When a Zn atom (bonded to 3 O; to 4 O without the defect; 3.30 Å from the defect) at interstitial H (charge -1; as H on metal; nearest metals Ga at 1.7 Å, Zn at 1.8 Å, Zn at 2.1 Å, Zn at 3.3 Å and Ga at 3.7 Å) in InGaZnO₄ in a low-density amorphous state at 5.53 g/cm³ is calculated with r²SCAN (remark: such values missed their lab check; a learned potential made the glass; usually not the lowest form at this charge; includes a lasting rearrangement of the glass), the quadrupole coupling C_Q of ⁶⁷Zn is 51.1 MHz and the field-gradient asymmetry η is 0.12.